Calculated properties

An ordered monolayer of the silanetriol C18H40O3Si (O-H* + R-Si(OH)3 → O-Si(OH)2R* + H2O, R = octadecyl) on hydroxylated wurtzite ZnO(0001), with 5.6 bridging OH per nm² (3.7 × 10¹⁴ molecules/cm², 2 per cell) was studied in BEEF-vdW on rev-vdW-DF2 geometries (remark: this kind of calculation missed its lab check; the polar slab has an unscreened field; such changes were mostly too negative; the silanes aren't cross-linked; protons moved, so the layer isn't quite the equation's product; includes a rearrangement of the surface), where its coating-induced work function change Δφ from the vacuum level shift under flat-band conditions equals 2.14 eV.
Within r2SCAN+rVV10 on rev-vdW-DF2 geometries, an ordered monolayer of the phosphonic acid C7H9O3P (R-PO(OH)2 → RPO3H* + H*, R = benzyl, H* on a surface anion) on uncovered (110) surface of SnO₂ with the rutile structure (2.33 × 10¹⁴ molecules/cm², 1 per cell) (remark: this kind of calculation missed its lab check; sensitive to the slab's thickness; such changes were mostly too negative; protons moved, so the layer isn't quite the equation's product) is found to have a coating-induced work function change Δφ from the vacuum level shift under flat-band conditions of -0.97 eV.
An ordered monolayer of the thiol C10H5F17S (R-SH → RS* + H*, R = 1H,1H,2H,2H-perfluorodecyl, H* on a surface anion) on bare rutile TiO2(110) (2.09 molecules per nm², 2 per cell) was studied in BEEF-vdW on rev-vdW-DF2 geometries (remark: this kind of calculation missed its lab check; sensitive to the slab's thickness; such changes were mostly too negative), where its coating-induced work function change Δφ from the vacuum level shift under flat-band conditions equals -0.02 eV.
An ordered monolayer of the sulfonic acid C6H6O3S (R-SO3H → RSO3* + ½ H2, R = phenyl) on pristine (111) facet of Au (3.92 × 10¹⁴ molecules/cm², 2 per cell) was studied in rev-vdW-DF2 (remark: this kind of calculation missed its lab check; such changes were mostly too negative; without the herringbone reconstruction), where its ΔΦ equals -1.54 eV.
An ordered monolayer of the phosphonic acid C7H9O3P (R-PO(OH)2 → RPO3H* + ½ H2, R = benzyl) on bare Ta(110) (5.21 molecules per nm², 2 per cell) was studied in r2SCAN+rVV10 on rev-vdW-DF2 geometries (remark: this kind of calculation missed its lab check; such changes were mostly too negative), where its ΔΦ equals -2.75 eV.
Within optB88-vdW on rev-vdW-DF2 geometries, an ordered monolayer of the amine C8H19N (R-NH2 → RNH2*, R = octyl) on pristine (111) facet of Ni (5.5 × 10¹⁴ molecules/cm², 2 per cell) (remark: this kind of calculation missed its lab check; such changes were mostly too negative; noisy by about 0.05 eV; not every molecule is bonded to the surface) is found to have a ΔΦ of -2.18 eV.
An ordered monolayer of the phosphonic acid C2H7O3P (R-PO(OH)2 → RPO3H* + ½ H2, R = ethyl) on clean RuAl(110) (3.19 × 10¹⁴ molecules/cm², 2 per cell) was studied in optB88-vdW on rev-vdW-DF2 geometries (remark: this kind of calculation missed its lab check; r2SCAN+rVV10's magnetism here may be an artefact; such changes were mostly too negative; noisy by about 0.05 eV), where its ΔΦ equals -1.47 eV.
Within rev-vdW-DF2, an ordered monolayer of the sulfonic acid C4H10O3S (R-SO3H → RSO3* + H*, R = butyl, H* on a surface anion) on uncoated hexagonal La₂O₃ (0001) (4.99 × 10¹⁴ molecules/cm², 2 per cell) (remark: this kind of calculation missed its lab check; such changes were mostly too negative; includes a rearrangement of the surface) is found to have a coating-induced work function change Δφ from the vacuum level shift under flat-band conditions of -0.78 eV.
An ordered monolayer of the alcohol C8H18O (R-OH → RO* + ½ H2, R = octyl) on pristine (111) facet of Ag (3.97 × 10¹⁴ molecules/cm², 2 per cell) was studied in optB88-vdW on rev-vdW-DF2 geometries (remark: this kind of calculation missed its lab check; such changes were mostly too negative; noisy by about 0.05 eV), where its ΔΦ equals -0.79 eV.
Within r2SCAN+rVV10 on rev-vdW-DF2 geometries, an ordered monolayer of the amine C10H6F17N (R-NH2 → RNH2*, R = 1H,1H,2H,2H-perfluorodecyl) on pristine (111) facet of Pt (3 × 10¹⁴ molecules/cm², 1 per cell) (remark: this kind of calculation missed its lab check; such changes were mostly too negative) is found to have a ΔΦ of -1.35 eV.
Within rev-vdW-DF2, an ordered monolayer of the phosphonic acid C18H39O3P (R-PO(OH)2 → RPO3* + H2, R = octadecyl) on pristine (111) facet of Al (4.15 × 10¹⁴ molecules/cm², 2 per cell) (remark: this kind of calculation missed its lab check; such changes were mostly too negative; a thicker slab binds a little more weakly) is found to have a ΔΦ of -1.11 eV.
Within rev-vdW-DF2, an ordered monolayer of the carboxylic acid C11H5F17O2 (R-COOH → RCOO* + H*, R = 1H,1H,2H,2H-perfluorodecyl, H* on a surface anion) on bare tetragonal SrTiO3(001), TiO2-ended (1.65 × 10¹⁴ molecules/cm², 1 per cell) (remark: this kind of calculation missed its lab check; such changes were mostly too negative) is found to have a coating-induced work function change Δφ from the vacuum level shift under flat-band conditions of -0.67 eV.
An ordered monolayer of the amine C8H19N (R-NH2 → RNH2*, R = octyl) on pristine (111) facet of Ir (4.49 × 10¹⁴ molecules/cm², 2 per cell) was studied in optB88-vdW on rev-vdW-DF2 geometries (remark: this kind of calculation missed its lab check; such changes were mostly too negative; noisy by about 0.05 eV), where its ΔΦ equals -3.38 eV.
Within rev-vdW-DF2, an ordered monolayer of the alcohol C8H18O (R-OH → RO* + H*, R = octyl, H* on a surface anion) on bare GaN(10-10) (3.04 molecules per nm², 1 per cell) (remark: this kind of calculation missed its lab check; such changes were mostly too negative) is found to have a coating-induced work function change Δφ from the vacuum level shift under flat-band conditions of -0.06 eV.
An ordered monolayer of the carboxylic acid C9H18O2 (R-COOH → RCOO* + ½ H2, R = octyl) on pristine (111) facet of Pd (4.36 × 10¹⁴ molecules/cm², 2 per cell) was studied in r2SCAN+rVV10 on rev-vdW-DF2 geometries (remark: this kind of calculation missed its lab check; r2SCAN+rVV10's magnetism here may be an artefact; such changes were mostly too negative), where its ΔΦ equals -1.12 eV.
Within rev-vdW-DF2, an ordered monolayer of the carboxylic acid C8H8O2 (R-COOH → RCOO* + ½ H2, R = benzyl) on pristine (100) facet of Cu (5.26 × 10¹⁴ molecules/cm², 2 per cell) (remark: this kind of calculation missed its lab check; such changes were mostly too negative) is found to have a ΔΦ of -0.61 eV.
An ordered monolayer of the carboxylic acid C7H6O2 (R-COOH → RCOO* + ½ H2, R = phenyl) on clean TiC(100) (3.57 × 10¹⁴ molecules/cm², 1 per cell) was studied in optB88-vdW on rev-vdW-DF2 geometries (remark: this kind of calculation missed its lab check; such changes were mostly too negative; noisy by about 0.05 eV), where its ΔΦ equals -0.75 eV.
Within BEEF-vdW on rev-vdW-DF2 geometries, an ordered monolayer of the thiol C6HF5S (R-SH → RS* + ½ H2, R = pentafluorophenyl) on pristine (0001) facet of Ru (2.65 × 10¹⁴ molecules/cm², 1 per cell) (remark: this kind of calculation missed its lab check; such changes were mostly too negative; a ring has leant over, and binds through its carbons) is found to have a ΔΦ of 0.53 eV.
An ordered monolayer of the amine C12H27N (R-NH2 → RNH2*, R = dodecyl) on bare monoclinic ZrO₂(001) substrate (3.73 × 10¹⁴ molecules/cm², 1 per cell) was studied in rev-vdW-DF2 (remark: this kind of calculation missed its lab check; such changes were mostly too negative; the surface may rebuild to a lower form), where its coating-induced work function change Δφ from the vacuum level shift under flat-band conditions equals -2.32 eV.
An ordered monolayer of the phosphonic acid C10H6F17O3P (R-PO(OH)2 → RPO3H* + H*, R = 1H,1H,2H,2H-perfluorodecyl, H* on a surface anion) on uncovered (110) surface of GeO₂ with the rutile structure (2.8 × 10¹⁴ molecules/cm², 1 per cell) was studied in r2SCAN+rVV10 on rev-vdW-DF2 geometries (remark: this kind of calculation missed its lab check; sensitive to the slab's thickness; such changes were mostly too negative), where its coating-induced work function change Δφ from the vacuum level shift under flat-band conditions equals -0.97 eV.
An ordered monolayer of the phosphonic acid C8H19O3P (R-PO(OH)2 → RPO3H* + H*, R = octyl, H* on a surface anion) on bare β-Ga₂O₃(010) (2.91 × 10¹⁴ molecules/cm², 2 per cell) was studied in r2SCAN+rVV10 on rev-vdW-DF2 geometries (remark: this kind of calculation missed its lab check; such changes were mostly too negative; protons moved, so the layer isn't quite the equation's product; includes a rearrangement of the surface), where its coating-induced work function change Δφ from the vacuum level shift under flat-band conditions equals -1.04 eV.
Within optB88-vdW on rev-vdW-DF2 geometries, an ordered monolayer of the phosphonic acid C10H6F17O3P (R-PO(OH)2 → RPO3H* + ½ H2, R = 1H,1H,2H,2H-perfluorodecyl) on bare θ-TaN(0001), ending in Ta (3.84 molecules per nm², 2 per cell) (remark: this kind of calculation missed its lab check; such changes were mostly too negative; noisy by about 0.05 eV; a head's P has sunk onto the metal, so it's no plain phosphonate; a packing that reacted further is lower, so the layer may not last; a proton has passed between the heads, so the equation gives their average form) is found to have a ΔΦ of -0.16 eV.
An ordered monolayer of the aminosilane C22H49NSi (O-H* + R-SiMe2(NMe2) → O-SiMe2R* + HNMe2, R = octadecyl) on hydroxylated monoclinic HfO2(-111), with 2.3 terminal OH and 2.3 bridging OH per nm² (2.29 molecules per nm², 1 per cell) was studied in rev-vdW-DF2 (remark: this kind of calculation missed its lab check; such changes were mostly too negative), where its coating-induced work function change Δφ from the vacuum level shift under flat-band conditions equals -0.37 eV.
An ordered monolayer of the amine C12H27N (R-NH2 → RNH2*, R = dodecyl) on bare α-Al2O3(1-102) (4.11 molecules per nm², 1 per cell) was studied in optB88-vdW on rev-vdW-DF2 geometries (remark: this kind of calculation missed its lab check; such changes were mostly too negative), where its coating-induced work function change Δφ from the vacuum level shift under flat-band conditions equals -2.19 eV.
Within optB88-vdW on rev-vdW-DF2 geometries, an ordered monolayer of the carboxylic acid C13H26O2 (R-COOH → RCOO* + H*, R = dodecyl, H* on a surface anion) on clean AlN(101̄0) (3.24 × 10¹⁴ molecules/cm², 1 per cell) (remark: this kind of calculation missed its lab check; such changes were mostly too negative) is found to have a coating-induced work function change Δφ from the vacuum level shift under flat-band conditions of -1.50 eV.